Simulation summary

hexagonal MoSnS$_4$ in #187 by r2SCAN+D3(BJ) -> lattice parameter a 3.375 Å, cell parameter along the c axis 12.21 Å, mass density 4.729 g/cm³, mean NN distance 2.497 Å